Calculated properties

Q: What does PW6B95-D3(BJ)//ωB97X-D3(BJ) give for the gas-phase reaction HfCpCl3 + B(OH)(OSiH3)2 → Hf(OB(OSiH3)2)Cl3 + CpH (second reactant: a molecular model of boron's hydroxyl; surface modeled: silica) (remark: not checked against measurements; the new group bends back onto the metal, which a surface may not allow)?
A: The reaction enthalpy at 298 K is 24.7 kJ/mol.

Q: What does r²SCAN-D4//ωB97X-D3(BJ) give for the gas-phase silylation Ru(acac)2(CO)2 + SiH2Cl2 → Ru(SiHCl2)(acac)(CO)2 + Hacac (Hacac: acetylacetone (enol), acac: acetylacetonate) (remark: not checked against measurements)?
A: The reaction enthalpy at 298 K is -10.1 kJ/mol.

Q: What does ωB97M-V//ωB97X-D3(BJ) give for the bimolecular gas-phase exchange RuF5 + BCl3 → RuClF4 + BCl2F (remark: not checked against measurements)?
A: The reaction enthalpy at 298 K is -121.1 kJ/mol, the Gibbs energy of reaction at 100 °C and 1 bar is -123.4 kJ/mol, the Gibbs energy of reaction at 200 °C and 1 bar is -124.1 kJ/mol, the Gibbs energy of reaction at 300 °C and 1 bar is -124.6 kJ/mol and the Gibbs energy of reaction at 400 °C and 1 bar is -125.2 kJ/mol.

Q: What does ωB97M-V//ωB97X-D3(BJ) give for the gas-phase abstraction Ru(CH2CHCH2)2(cod) + OH → Ru(cyclo[CH2CH2CHCHCH2CHCHCH])(CH2CHCH2)2 + H2O (cod: 1,5-cyclooctadiene) (remark: this method missed its lab check on transition metals' reaction enthalpies)?
A: The reaction enthalpy at 298 K is -81.7 kJ/mol, the Gibbs energy of reaction at 100 °C and 1 bar is -93.6 kJ/mol, the Gibbs energy of reaction at 200 °C and 1 bar is -96.7 kJ/mol, the Gibbs energy of reaction at 300 °C and 1 bar is -99.9 kJ/mol and the Gibbs energy of reaction at 400 °C and 1 bar is -103.2 kJ/mol.

Task: estimate the ωB97M-V//ωB97X-D3(BJ) result for the bimolecular gas-phase exchange Ta(CH3)4Cl + Al(CH3)3 → Ta(CH3)5 + Al(CH3)2Cl (remark: not checked against measurements).
Answer: reaction enthalpy at 298 K 15.5 kJ/mol, Gibbs energy of reaction at 100 °C and 1 bar 15.7 kJ/mol, Gibbs energy of reaction at 200 °C and 1 bar 15.0 kJ/mol, Gibbs energy of reaction at 300 °C and 1 bar 14.3 kJ/mol and Gibbs energy of reaction at 400 °C and 1 bar 13.5 kJ/mol

Task: estimate the ωB97M(2)//PBE0-D3(BJ) result for the gas-phase reaction Zn(C2H5)2 → ZnH(C2H5) + C2H4 (remark: the same calculation in ωB97M-V missed its lab check).
Answer: reaction enthalpy at 298 K 104.6 kJ/mol

Task: estimate the r²SCAN-D4//ωB97X-D3(BJ) result for the gas-phase reaction SiH3N(CH3)2 + CH3SH → SiH3SCH3 + HN(CH3)2.
Answer: reaction enthalpy at 298 K -7.8 kJ/mol

Task: estimate the r²SCAN-D4//ωB97X-D3(BJ) result for the gas-phase reaction Ta(CH3)Cl2I2 + HI → TaCl2I3 + CH4 (remark: the same calculation in ωB97M-V missed its lab check on transition metals' reaction enthalpies).
Answer: reaction enthalpy at 298 K -126.8 kJ/mol

Task: estimate the PBE0-D3(BJ)//ωB97X-D3(BJ) result for the gas-phase protolysis TiBr3Cl + HCl → TiBr2Cl2 + HBr (remark: the same calculation in ωB97M-V missed its lab check on transition metals' reaction enthalpies).
Answer: reaction enthalpy at 298 K 1.4 kJ/mol

Task: estimate the ωB97M-V//ωB97X-D3(BJ) result for the gas-phase oxidative addition Pt(acac)2 + CH3CH2I → Pt(C2H5)(acac)2I (acac: acetylacetonate) (remark: this method missed its lab check on transition metals' reaction enthalpies).
Answer: reaction enthalpy at 298 K -27.4 kJ/mol, Gibbs energy of reaction at 100 °C and 1 bar 38.8 kJ/mol, Gibbs energy of reaction at 200 °C and 1 bar 57.4 kJ/mol, Gibbs energy of reaction at 300 °C and 1 bar 76.0 kJ/mol and Gibbs energy of reaction at 400 °C and 1 bar 94.5 kJ/mol

Q: What does ωB97M-V//ωB97X-D3(BJ) give for the abstraction HfI4(g) + SiCl3(g) → HfI3(g) + SiCl3I(g) (remark: this method missed its lab check on transition metals' reaction enthalpies; strong spin-orbit coupling is left out)?
A: The reaction enthalpy at 298 K is 34.6 kJ/mol, the Gibbs energy of reaction at 100 °C and 1 bar is 29.5 kJ/mol, the Gibbs energy of reaction at 200 °C and 1 bar is 27.7 kJ/mol, the Gibbs energy of reaction at 300 °C and 1 bar is 25.8 kJ/mol and the Gibbs energy of reaction at 400 °C and 1 bar is 23.8 kJ/mol.

Task: estimate the ωB97M-V//ωB97X-D3(BJ) result for the gas-phase protolysis Si(CH3)3(N(CH3)2) + CH3CH2OH → Si(CH3)2(N(CH3)2)(OCH2CH3) + CH4.
Answer: reaction enthalpy at 298 K -121.5 kJ/mol, Gibbs energy of reaction at 100 °C and 1 bar -110.2 kJ/mol, Gibbs energy of reaction at 200 °C and 1 bar -106.3 kJ/mol, Gibbs energy of reaction at 300 °C and 1 bar -102.1 kJ/mol and Gibbs energy of reaction at 400 °C and 1 bar -97.8 kJ/mol

Task: estimate the ωB97M-V//ωB97X-D3(BJ) result for the gas-phase abstraction Pt(MeCp)(CH3)3 + CF3 → Pt(cyclo[C(CH2)CHCHCHCH])(CH3)3 + CHF3 (remark: this method missed its lab check on transition metals' reaction enthalpies).
Answer: reaction enthalpy at 298 K -58.1 kJ/mol, Gibbs energy of reaction at 100 °C and 1 bar -57.3 kJ/mol, Gibbs energy of reaction at 200 °C and 1 bar -57.7 kJ/mol, Gibbs energy of reaction at 300 °C and 1 bar -58.3 kJ/mol and Gibbs energy of reaction at 400 °C and 1 bar -58.9 kJ/mol

Q: What does ωB97M-V//ωB97X-D3(BJ) give for the gas-phase ligand exchange Ir(Me-amd)(CO)2 + AlCl3 → IrCl(CO)2 + Al(Me-amd)Cl2 (Me-amd: N,N'-dimethylacetamidinate) (remark: not checked against measurements)?
A: The reaction enthalpy at 298 K is -0.7 kJ/mol, the Gibbs energy of reaction at 100 °C and 1 bar is -4.5 kJ/mol, the Gibbs energy of reaction at 200 °C and 1 bar is -5.6 kJ/mol, the Gibbs energy of reaction at 300 °C and 1 bar is -6.6 kJ/mol and the Gibbs energy of reaction at 400 °C and 1 bar is -7.6 kJ/mol.

Q: What does PW6B95-D3(BJ)//ωB97X-D3(BJ) (ωB97X-V for some structures) give for the gas-phase ligand exchange W(CH3)6 + SiH3N(CH3)2 → W(N(CH3)2)(CH3)5 + SiH3CH3 (remark: not checked against measurements)?
A: The reaction enthalpy at 298 K is -69.4 kJ/mol.

Task: estimate the PW6B95-D3(BJ)//ωB97X-D3(BJ) result for gas-phase oxidative addition of CH3OH at Ru(cod)(CO)2 to form RuH(CH3O)(cod)(CO)2 (cod: 1,5-cyclooctadiene) (remark: the same calculation in ωB97M-V missed its lab check on transition metals' reaction enthalpies).
Answer: reaction enthalpy at 298 K -25.4 kJ/mol

Task: estimate the r²SCAN-D4//ωB97X-D3(BJ) result for the gas-phase ligand exchange Ru(CH3)Cp(CO)2 + Al(CH3)3 → Ru(CH3)2(CO)2 + Al(CH3)2Cp (remark: not checked against measurements).
Answer: reaction enthalpy at 298 K 191.5 kJ/mol

Q: What does PW6B95-D3(BJ)//ωB97X-D3(BJ) give for the gas-phase silylation Nb(N(CH3)2)5 + Si2H6 → Nb(N(CH3)2)4(SiH3) + SiH3N(CH3)2 (remark: not checked against measurements)?
A: The reaction enthalpy at 298 K is 5.1 kJ/mol.

Q: What does PBE0-D3(BJ)//ωB97X-D3(BJ) give for the gas-phase abstraction WBr5 + GeH3 → WBr4 + GeH3Br (remark: the same calculation in ωB97M-V missed its lab check on transition metals' reaction enthalpies; strong spin-orbit coupling is left out)?
A: The reaction enthalpy at 298 K is -164.3 kJ/mol.

Q: What does PBE0-D3(BJ)//ωB97X-D3(BJ) give for the gas-phase reaction Ta(CH3)3Cl2 + HBr → Ta(CH3)2BrCl2 + CH4 (remark: the same calculation in ωB97M-V missed its lab check on transition metals' reaction enthalpies)?
A: The reaction enthalpy at 298 K is -154.1 kJ/mol.

Q: What does ωB97M-V//ωB97X-D3(BJ) give for the gas-phase ligand exchange TiCpCl3 + AlH3 → TiHCl3 + AlH2Cp (remark: not checked against measurements)?
A: The reaction enthalpy at 298 K is 104.2 kJ/mol, the Gibbs energy of reaction at 100 °C and 1 bar is 93.6 kJ/mol, the Gibbs energy of reaction at 200 °C and 1 bar is 90.9 kJ/mol, the Gibbs energy of reaction at 300 °C and 1 bar is 88.2 kJ/mol and the Gibbs energy of reaction at 400 °C and 1 bar is 85.5 kJ/mol.

Task: estimate the CCSD(T)//ωB97X-D3(BJ) result for the gas-phase protolysis SiH2I2 + (CH3)3CNH2 → SiHI2NHC(CH3)3 + H2.
Answer: reaction enthalpy at 298 K -63.1 kJ/mol

Q: What does CCSD(T)//ωB97X-D3(BJ) give for the homogeneous gas reaction in which Rh(CH2CHCH2)(CO) oxidatively adds SiH2Cl2 to afford Rh(CH2CHCH2)(SiH2Cl)Cl(CO) (remark: the same calculation in ωB97M-V missed its lab check on transition metals' reaction enthalpies; an atom bridges the metal and another atom in the product)?
A: The reaction enthalpy at 298 K is -107.0 kJ/mol.

Task: estimate the PW6B95-D3(BJ)//ωB97X-D3(BJ) result for the gas-phase ligand exchange Ti(CH3)2Cp2 + AlH3 → TiH(CH3)2Cp + AlH2Cp (remark: not checked against measurements).
Answer: reaction enthalpy at 298 K 90.3 kJ/mol

Q: What does r²SCAN-D4//ωB97X-D3(BJ) give for the gas-phase reaction SiCl3I + HI → SiCl2I2 + HCl?
A: The reaction enthalpy at 298 K is 19.2 kJ/mol.

Q: What does r²SCAN-D4//ωB97X-D3(BJ) give for the bimolecular gas-phase exchange NbHF4 + SiH4 → NbH2F3 + SiH3F (remark: not checked against measurements)?
A: The reaction enthalpy at 298 K is 60.3 kJ/mol.

Task: estimate the r²SCAN-D4//ωB97X-D3(BJ) result for the gas-phase activation of SiH4 by Ru(tmm)(CO)2 leading to the oxidative addition product RuH(SiH3)(tmm)(CO)2 (tmm: trimethylenemethane) (remark: the same calculation in ωB97M-V missed its lab check on transition metals' reaction enthalpies; a species has a lower, rearranged form; the bond is only partly broken in the product).
Answer: reaction enthalpy at 298 K -110.8 kJ/mol

Task: estimate the r²SCAN-D4//ωB97X-D3(BJ) result for the gas-phase oxidative addition NbCp(CO)3 + HI → NbHCpI(CO)3 (remark: the same calculation in ωB97M-V missed its lab check on transition metals' reaction enthalpies).
Answer: reaction enthalpy at 298 K -177.0 kJ/mol

Task: estimate the r²SCAN-D4//ωB97X-D3(BJ) result for the ligand exchange Sc(N(CH3)2)3 + Al(CH3)3 → Sc(N(CH3)2)2(CH3) + Al(N(CH3)2)(CH3)2 in the gas phase (remark: not checked against measurements).
Answer: reaction enthalpy at 298 K 16.6 kJ/mol

Q: What does CCSD(T)//ωB97X-D3(BJ) give for the gas-phase abstraction SiH2I2 + F → SiHI2 + HF?
A: The reaction enthalpy at 298 K is -200.4 kJ/mol.

Q: What does PBE0-D3(BJ)//ωB97X-D3(BJ) give for the gas-phase protolysis ScCp3 + N2H4 → Sc(NH2NH)Cp2 + CpH (remark: the same calculation in ωB97M-V missed its lab check on transition metals' reaction enthalpies)?
A: The reaction enthalpy at 298 K is -10.9 kJ/mol.

Task: estimate the PW6B95-D3(BJ)//ωB97X-D3(BJ) result for the gas-phase oxidative addition Rh(EtCp) + H2O → RhH(EtCp)(OH) (remark: the same calculation in ωB97M-V missed its lab check on transition metals' reaction enthalpies).
Answer: reaction enthalpy at 298 K -104.9 kJ/mol